Calculated properties

When the gas-phase reaction COF2 → CF2 + O is calculated with a collision-limit estimate on r²SCAN-D4//PBE0-D3(BJ) (remark: not checked against measurements), the upper limit of log10 k∞ (k∞ in s⁻¹) at 200 °C is -57.5, the upper limit of log10 k∞ (k∞ in s⁻¹) at 300 °C is -44.4 and the upper limit of log10 k∞ (k∞ in s⁻¹) at 400 °C is -35.2.
We ran one-shot HSE06 on r²SCAN+rVV10 orbitals and geometries on a free-standing (110) film of 6 cation layers cut from tetragonal (P42/nmc) HfO2 (indexed on a 3.6 × 3.6 × 5.2 Å cell, with 2 × (O replaced by 2 F) on each face per 26 Å² cell) (remark: not checked against measurements; it may have no barrier to the lower form; only metastable; the k-mesh can miss a band edge) and found that its mean ionization potential (IP) of the top and bottom surfaces is 8.76 eV, its E$_{vac}$ − E$_{CBM}$ averaged over both faces is 2.43 eV and its computed band gap E$_g$ (counting any surface states) is 6.33 eV.
We ran r²SCAN with HSE06 band edges on interstitial Pd in β-Si3N4 (space group P63/m) (remark: a lower state may be missing; such peaks were too low in GaN) and found that its emission peak energy for radiative electron capture in charge state +1 is 2.97 eV.
We ran LAK on r²SCAN geometries on an H atom (neighbours Zn at 1.60 Å (which has 2 O), In at 2.01 Å (5 O); nearest O at 2.81 and 2.82 Å) at an O vacancy holding one H (charge 0; as H on metal; the missing O was bonded to 2 In, 1 Ga and 1 Zn; nearest metals Zn at 1.6 Å, In at 2.1 Å, In at 2.7 Å, Ga at 3.2 Å and Zn at 3.5 Å) in reduced-density amorphous InGaZnO$_4$ (ρ = 5.53 g cm⁻³) (remark: a learned potential made the glass; this form is never the stable one in HSE06) and found that its s contribution to the local spin moment in the PAW sphere is 0.050 electrons.
When a freestanding (001) thin film (t = 1.17 nm) of MoSi$_2$ (space group I4/mmm) (atomic layers: 9, termination: Si on Mo (both surfaces), as-cut outer layer spacing: 1.29 Å, adsorbate: F (ordered, top surface), coverage: 9.7 atoms/nm², temperature: 300 K, current direction: [110]) is calculated with PBEsol on rescaled r²SCAN geometries (remark: not checked against measurements), the width-normalized ballistic conductance at ΔE$_F$ = -0.2 eV is 5.84 G₀/nm, the width-normalized ballistic conductance at ΔE$_F$ = -0.1 eV is 5.32 G₀/nm, the width-normalized ballistic conductance at ΔE$_F$ = +0.1 eV is 6.23 G₀/nm and the width-normalized ballistic conductance at ΔE$_F$ = +0.2 eV is 6.26 G₀/nm.
We ran B3LYP-D4/C-PCM on the second intermediate in the aqueous cleavage of the Si-C bond of SiF3-CH3 (a cluster model of a low-k organosilicate) by F⁻ (1 further explicit water, etchant at 1 mol/L, associative path; at this point: adduct) and found that its r(Si–C_leaving) is 1.897 Å, its new-bond length d(Si–O) is 2.312 Å and its angle subtended at the central atom by the added group and the leaving group is 87 deg.
When dissociative electron ionisation of an isolated MgFCl molecule into MgCl⁺, atomic fluorine and 2 outgoing electrons is calculated with B2GP-PLYP-D3(BJ)//ωB97X-D3(BJ) (remark: not checked against measurements), the thermochemical threshold at 0 K is 13.67 eV.
We ran DFT (r2SCAN) on an O atom (bonded to 3 Zn; 3.22 Å from the defect) at an O vacancy holding one H (charge +1; as H on metal; the missing O was bonded to 2 Ga and 2 Zn; nearest metals Ga at 1.8 Å, Zn at 2.0 Å, Ga at 2.5 Å, Zn at 2.7 Å and Zn at 2.9 Å) in amorphous gallium zinc oxide with an atomic Ga:Zn ratio of 1:1 (remark: not checked against measurements; a learned potential made the glass; without the cell's charged background, about 0.2 eV higher per unit of positive charge; with the core hole its sign may differ) and found that its initial-state ΔBE(O 1s) vs. the O mean in the defect-free film is -0.94 eV and its initial-state O 1s core-level shift (CLS) from the same atom's binding energy in the pristine structure is 0.14 eV.